DFT results

4H-SiC, P_Si–V_C pair, Si_h–C_k site pair, total magnetization 1 μ_B (q = 0) and 0 μ_B (q = -1)
functional: DFT-r2SCAN
remark: such values missed their lab check
relaxation energy (charge 0, from the geometry of charge -1): 0.51 eV
Huang Rhys factor (charge 0, from the geometry of charge -1): 16
effective phonon energy (charge 0, along the 0/-1 configuration coordinate): 27 meV
relaxation energy (charge -1, from the geometry of charge 0): 0.53 eV
Huang Rhys factor (charge -1, from the geometry of charge 0): 13
effective phonon energy (charge -1, along the 0/-1 configuration coordinate): 37 meV

InGaZnO4 in P2/m, F_O–F_i pair, ordered cations, at the O site with nearest neighbours 2 Ga + 2 Zn (d_avg = 1.99 Å), spin moment 1 μB in the +1 charge state and 0 μB in the 0 charge state
functional: DD-r²SCAN
remark: from an extrapolated curve; such values missed their lab check
relaxation energy (charge +1, from the geometry of charge 0): 1.18 eV
Huang Rhys factor (charge +1, from the geometry of charge 0): 44

α-quartz SiO2 in P3221, vacancy of O next to interstitial H, net spin 0 μB at charge +3 and 1 μB at charge +2
functional: DFT-HSE06
remark: one charge is never the lowest (negative U); the pair isn't bound at some charges; an unsure charge correction; such values missed their lab check
relaxation energy (charge +3, from the geometry of charge +2): 2.08 eV
Huang Rhys factor (charge +3, from the geometry of charge +2): 64
effective phonon energy (charge +3, along the +3/+2 configuration coordinate): 28 meV
relaxation energy (charge +2, from the geometry of charge +3): 2.38 eV
Huang Rhys factor (charge +2, from the geometry of charge +3): 60
effective phonon energy (charge +2, along the +3/+2 configuration coordinate): 36 meV

sapphire (Al2O3), Sc_Al defect, N↑ − N↓ equivalent to 0 μB at q = 0 and 1 μB at q = -1
functional: DFT-r2SCAN
remark: from an extrapolated curve; such values missed their lab check
relaxation energy (charge -1, from the geometry of charge 0): 0.96 eV
Huang Rhys factor (charge -1, from the geometry of charge 0): 12

cubic CaF2, La_Ca defect, N↑ − N↓ equivalent to 0 μB at q = -1 and 1 μB at q = -2
functional: HISS
remark: a lower electronic state was found; such values missed their lab check
relaxation energy (charge -1, from the geometry of charge -2): 1.17 eV
Huang Rhys factor (charge -1, from the geometry of charge -2): 25
effective phonon energy (charge -1, along the -1/-2 configuration coordinate): 39 meV
relaxation energy (charge -2, from the geometry of charge -1): 1.15 eV
Huang Rhys factor (charge -2, from the geometry of charge -1): 25
effective phonon energy (charge -2, along the -1/-2 configuration coordinate): 39 meV

MgO in Fm-3m, Pt on Mg's site, net spin 1 μB at charge +1 and 2 μB at charge 0
functional: DD-r²SCAN
remark: such values missed their lab check
relaxation energy (charge +1, from the geometry of charge 0): 1.74 eV
Huang Rhys factor (charge +1, from the geometry of charge 0): 24
effective phonon energy (charge +1, along the +1/0 configuration coordinate): 68 meV
relaxation energy (charge 0, from the geometry of charge +1): 1.90 eV
Huang Rhys factor (charge 0, from the geometry of charge +1): 28
effective phonon energy (charge 0, along the +1/0 configuration coordinate): 65 meV

zinc blende GaP in F-43m, V_Ga defect, N↑ − N↓ equivalent to 2 μB at q = -1 and 1 μB at q = -2
functional: DD-r²SCAN
remark: such values missed their lab check
relaxation energy (charge -1, from the geometry of charge -2): 0.19 eV
Huang Rhys factor (charge -1, from the geometry of charge -2): 11
effective phonon energy (charge -1, along the -1/-2 configuration coordinate): 15 meV
relaxation energy (charge -2, from the geometry of charge -1): 0.23 eV
Huang Rhys factor (charge -2, from the geometry of charge -1): 13
effective phonon energy (charge -2, along the -1/-2 configuration coordinate): 17 meV

beta-Ga2O3 in C2/m, N_O–V_Ga pair, with the Ga site 4-coordinated by O (⟨d⟩ = 1.84 Å) and the O site 3-coordinated by Ga (⟨d⟩ = 1.87 Å), net spin moment 1 μ_B at q = -1, 0 μ_B at q = -2, q = -1 metastable
functional: DFT-HSE06
remark: one charge is never the lowest (negative U); such values missed their lab check
relaxation energy (charge -1, from the geometry of charge -2): 1.47 eV
Huang Rhys factor (charge -1, from the geometry of charge -2): 44
effective phonon energy (charge -1, along the -1/-2 configuration coordinate): 29 meV
relaxation energy (charge -2, from the geometry of charge -1): 1.79 eV
Huang Rhys factor (charge -2, from the geometry of charge -1): 46
effective phonon energy (charge -2, along the -1/-2 configuration coordinate): 35 meV

zinc blende Ge0.5Si0.5, Au_Ge defect
functional: DFT-HSE06
remark: unreliable, as a larger cell changes the relaxation energy greatly
relaxation energy (electron capture at charge 0): 0.19 eV

cubic ZnS, Cr_Zn defect, N↑ − N↓ equivalent to 4 μB at q = 0 and 5 μB at q = -1
functional: HISS
remark: such values missed their lab check
relaxation energy (charge 0, from the geometry of charge -1): 0.29 eV
Huang Rhys factor (charge 0, from the geometry of charge -1): 12
effective phonon energy (charge 0, along the 0/-1 configuration coordinate): 21 meV
relaxation energy (charge -1, from the geometry of charge 0): 0.30 eV
Huang Rhys factor (charge -1, from the geometry of charge 0): 12
effective phonon energy (charge -1, along the 0/-1 configuration coordinate): 21 meV

alpha-quartz GeO2, Mg_Ge defect, N↑ − N↓ equivalent to 1 μB at q = +1 and 0 μB at q = 0
functional: DFT-HSE06
remark: it has rearranged away from the named sites; the same atoms are lower as another defect; such values missed their lab check
relaxation energy (charge +1, from the geometry of charge 0): 1.10 eV
Huang Rhys factor (charge +1, from the geometry of charge 0): 30
effective phonon energy (charge +1, along the +1/0 configuration coordinate): 30 meV
relaxation energy (charge 0, from the geometry of charge +1): 1.46 eV
Huang Rhys factor (charge 0, from the geometry of charge +1): 38
effective phonon energy (charge 0, along the +1/0 configuration coordinate): 34 meV

tetragonal SrTiO3, Mn_Ti defect, N↑ − N↓ equivalent to 3 μB at q = 0 and 4 μB at q = -1
functional: DFT-HSE06
remark: depends on the cell's size; may include a distortion of the host itself; such values missed their lab check
relaxation energy (charge 0, from the geometry of charge -1): 1.30 eV
Huang Rhys factor (charge 0, from the geometry of charge -1): 28
effective phonon energy (charge 0, along the 0/-1 configuration coordinate): 41 meV
relaxation energy (charge -1, from the geometry of charge 0): 1.43 eV
Huang Rhys factor (charge -1, from the geometry of charge 0): 29
effective phonon energy (charge -1, along the 0/-1 configuration coordinate): 44 meV

β-Si3N4, H_i–H_i pair, spin state with total moment 1 μB for defect charge -1 and 0 μB for defect charge -2, metastable form of the defect at charge -1
functional: DFT-r2SCAN
remark: one charge is never the lowest (negative U); the pair isn't bound at some charges; such values missed their lab check
relaxation energy (charge -1, from the geometry of charge -2): 0.81 eV
Huang Rhys factor (charge -1, from the geometry of charge -2): 12
effective phonon energy (charge -1, along the -1/-2 configuration coordinate): 61 meV
relaxation energy (charge -2, from the geometry of charge -1): 1.39 eV
Huang Rhys factor (charge -2, from the geometry of charge -1): 16
effective phonon energy (charge -2, along the -1/-2 configuration coordinate): 83 meV

Si2N2O in Cmc2_1, Sb_Si defect, N↑ − N↓ equivalent to 0 μB at q = -1 and 1 μB at q = -2
functional: HISS
remark: one charge is never the lowest (negative U); the same atoms are lower as another defect; such values missed their lab check
relaxation energy (charge -1, from the geometry of charge -2): 1.84 eV
Huang Rhys factor (charge -1, from the geometry of charge -2): 59
effective phonon energy (charge -1, along the -1/-2 configuration coordinate): 28 meV
relaxation energy (charge -2, from the geometry of charge -1): 1.56 eV
Huang Rhys factor (charge -2, from the geometry of charge -1): 36
effective phonon energy (charge -2, along the -1/-2 configuration coordinate): 38 meV

monoclinic ZrO2 in P21/c, As on Zr's site, net spin 0 μB at charge +1 and 1 μB at charge 0
functional: DFT-HSE06
remark: one charge is never the lowest (negative U); such values missed their lab check
relaxation energy (charge +1, from the geometry of charge 0): 2.05 eV
relaxation energy (charge 0, from the geometry of charge +1): 2.04 eV

hexagonal GaN, Ca_Ga–P_N pair, spin state with total moment 0 μB for defect charge +1 and 1 μB for defect charge 0, metastable form of the defect at charge +1
functional: DD-r²SCAN
remark: it has rearranged away from the named sites; from an extrapolated curve; such values missed their lab check
relaxation energy (charge +1, from the geometry of charge 0): 1.18 eV

wurtzite AlN, Co_Al defect, N↑ − N↓ equivalent to 4 μB at q = 0 and 3 μB at q = -1
functional: DD-r²SCAN
remark: such values missed their lab check
relaxation energy (charge 0, from the geometry of charge -1): 0.70 eV
Huang Rhys factor (charge 0, from the geometry of charge -1): 8.1
effective phonon energy (charge 0, along the 0/-1 configuration coordinate): 79 meV
relaxation energy (charge -1, from the geometry of charge 0): 0.70 eV
Huang Rhys factor (charge -1, from the geometry of charge 0): 8.4
effective phonon energy (charge -1, along the 0/-1 configuration coordinate): 76 meV

diamond cubic Si in Fd-3m, B on Si's site next to Pt on Si's site, net spin 0 μB at charge +1 and 1 μB at charge 0
functional: DFT-r2SCAN
remark: such values missed their lab check
relaxation energy (charge +1, from the geometry of charge 0): 0.06 eV
Huang Rhys factor (charge +1, from the geometry of charge 0): 3.2
effective phonon energy (charge +1, along the +1/0 configuration coordinate): 18 meV
relaxation energy (charge 0, from the geometry of charge +1): 0.07 eV
Huang Rhys factor (charge 0, from the geometry of charge +1): 3.3
effective phonon energy (charge 0, along the +1/0 configuration coordinate): 20 meV

wurtzite ZnO, In_Zn–V_O pair, N↑ − N↓ equivalent to 1 μB at q = +2 and 0 μB at q = +1
functional: DFT-r2SCAN
remark: one charge is never the lowest (negative U); the pair isn't bound at some charges; one charge would lose its carrier to a band; from an extrapolated curve; such values missed their lab check
relaxation energy (charge +2, from the geometry of charge +1): 0.58 eV
Huang Rhys factor (charge +2, from the geometry of charge +1): 33

HfO2 in Pca21, C on O's site, on the O site with 3 Hf neighbours at a mean 2.10 Å, net spin 0 μB at charge 0 and 1 μB at charge -1, in a metastable form at charge -1
functional: DFT-r2SCAN
remark: a lower electronic state was found; from an extrapolated curve; such values missed their lab check
relaxation energy (charge -1, from the geometry of charge 0): 3.26 eV

ordered Hf0.5Zr0.5O2 in Pc, C_O defect, O position, neighbour shell 1 Hf + 2 Zr averaging 2.11 Å, spin moment 0 μB at q = 0, 1 μB at q = -1, metastable at q = -1
functional: DFT-r2SCAN
remark: one charge is never the lowest (negative U); a lower electronic state was found; such values missed their lab check
relaxation energy (charge 0, from the geometry of charge -1): 1.23 eV

ZB GaAs, N_As–V_As pair, N↑ − N↓ equivalent to 0 μB at q = +3 and 1 μB at q = +2
functional: DFT-HSE06
remark: one charge is never the lowest (negative U); such values missed their lab check
relaxation energy (charge +3, from the geometry of charge +2): 0.48 eV
Huang Rhys factor (charge +3, from the geometry of charge +2): 37
effective phonon energy (charge +3, along the +3/+2 configuration coordinate): 12 meV
relaxation energy (charge +2, from the geometry of charge +3): 0.33 eV
Huang Rhys factor (charge +2, from the geometry of charge +3): 29
effective phonon energy (charge +2, along the +3/+2 configuration coordinate): 11 meV

rutile SnO2, V_O defect, N↑ − N↓ equivalent to 1 μB at q = +1 and 0 μB at q = 0
functional: DFT-r2SCAN
remark: from an extrapolated curve; such values missed their lab check
relaxation energy (charge 0, from the geometry of charge +1): 0.63 eV
Huang Rhys factor (charge 0, from the geometry of charge +1): 23

cubic Y2O3 in Ia-3, Si_Y defect, at the Y site with 6 O neighbors (average distance 2.28 Å), spin moment 0 μB in the -1 charge state and 1 μB in the -2 charge state, with the -2 charge state in a metastable structure
functional: DFT-r2SCAN
remark: it has rearranged away from the named sites; one charge would lose its carrier to a band; from an extrapolated curve; such values missed their lab check
relaxation energy (charge -2, from the geometry of charge -1): 1.01 eV
Huang Rhys factor (charge -2, from the geometry of charge -1): 28

h-BN in P63/mmc, C on N's site, net spin 1 μB at charge 0 and 0 μB at charge -1
functional: DFT-HSE06
remark: such values missed their lab check
relaxation energy (charge 0, from the geometry of charge -1): 0.42 eV
Huang Rhys factor (charge 0, from the geometry of charge -1): 3.4
effective phonon energy (charge 0, along the 0/-1 configuration coordinate): 108 meV
relaxation energy (charge -1, from the geometry of charge 0): 0.42 eV
Huang Rhys factor (charge -1, from the geometry of charge 0): 3.3
effective phonon energy (charge -1, along the 0/-1 configuration coordinate): 111 meV

bixbyite In2O3, Ga_In–V_In pair, on In bonded to 6 O at 2.19 Å on average and In bonded to 6 O at 2.19 Å on average, magnetization 0 μB per cell at charge -1 and 1 μB per cell at charge -2, not the lowest-energy form at charge -1
functional: DFT-r2SCAN
remark: a lower electronic state was found; one charge is never the lowest (negative U); such values missed their lab check
relaxation energy (charge -1, from the geometry of charge -2): 1.21 eV

Ga7AlAs8 in F-43m, Ni on Ga's site, an ordered alloy, on the 4a site with 4 As neighbours at a mean 2.46 Å
functional: DFT-HSE06
remark: unreliable, as a larger cell changes the relaxation energy greatly; this method missed its lab check on levels
relaxation energy (electron capture at charge 0): 0.15 eV
mean phonon energy (electron capture at charge 0): 20 meV

diamond (C), V_C–H_i pair, N↑ − N↓ equivalent to 0 μB at q = +1 and 1 μB at q = 0
functional: DFT-HSE06
remark: may be a broken-symmetry spin state; such values missed their lab check
relaxation energy (charge +1, from the geometry of charge 0): 0.13 eV
Huang Rhys factor (charge +1, from the geometry of charge 0): 1.4
effective phonon energy (charge +1, along the +1/0 configuration coordinate): 94 meV
relaxation energy (charge 0, from the geometry of charge +1): 0.13 eV
Huang Rhys factor (charge 0, from the geometry of charge +1): 1.4
effective phonon energy (charge 0, along the +1/0 configuration coordinate): 94 meV

zinc blende CdTe, Sb_Cd defect, N↑ − N↓ equivalent to 0 μB at q = +1 and 1 μB at q = 0
functional: DFT-HSE06
remark: such values missed their lab check
relaxation energy (charge +1, from the geometry of charge 0): 0.76 eV

rutile TiO2 in P4_2/mnm, Ga_Ti defect, N↑ − N↓ equivalent to 1 μB at q = 0 and 0 μB at q = -1
functional: HISS
remark: depends on the cell's size; from an extrapolated curve; such values missed their lab check
relaxation energy (charge 0, from the geometry of charge -1): 1.55 eV
Huang Rhys factor (charge 0, from the geometry of charge -1): 40

zircon-type HfSiO4, La_Hf defect, N↑ − N↓ equivalent to 1 μB at q = 0 and 0 μB at q = -1
functional: DFT-r2SCAN
remark: less sure for a partly filled level; from an extrapolated curve; such values missed their lab check
relaxation energy (charge 0, from the geometry of charge -1): 0.35 eV
Huang Rhys factor (charge 0, from the geometry of charge -1): 4.5